Simulation summary

reorganized form of the bare monoclinic HfO<sub>2</sub> (001) facet after HCl adsorption to a coverage of 0.9 nm⁻², lateral cell area of 1.05 nm² by r²SCAN+rVV10 → mean Bader charge (added H bonded to 1 O) 0.61 e, mean H-O bond length (added H bonded to 1 O) 0.962 Å
H-covered AlN(10-10) at a coverage of 4.3 H atoms/nm², starting from the clean surface, lateral cell area of 0.93 nm² by r²SCAN+rVV10 → mean Bader charge (added H bonded to 1 Al) -0.78 e, mean H-Al bond length (added H bonded to 1 Al) 1.601 Å
molybdenum (100) surface, bare before adsorption, with 7.6 × 10¹⁴ S atoms/cm² adsorbed, lateral cell area of 0.79 nm² by r²SCAN+rVV10 (remark: r2SCAN+rVV10's magnetism here may be an artefact) → mean Bader charge (added S bonded to 5 Mo) -0.95 e, mean S-Mo bond length (added S bonded to 5 Mo) 2.516 Å
initially bare Si0.5Ge0.5(100), with buckled dimers (p(2×2)), after adsorbing 0.8 HCl per nm², lateral cell area of 1.23 nm² by r²SCAN+rVV10 (remark: one random arrangement of the alloy) → mean Bader charge (added H bonded to 1 Ge) -0.29 e, mean H-Ge bond length (added H bonded to 1 Ge) 1.534 Å